DFT results

1. beta-silicon carbide, (B_Si + B_Si) complex, in its lowest form at each charge: DD-r2SCAN (remark: not checked against measurements) lowest eigenvalue of the elastic dipole tensor in charge state 0 (positive for lattice expansion) -20.6 eV, middle principal value of the elastic dipole tensor Pij at q = 0 (positive = expands the crystal) -16.6 eV, maximum eigenvalue of the elastic dipole tensor Pij for q = 0 (positive = expansive) -4.8 eV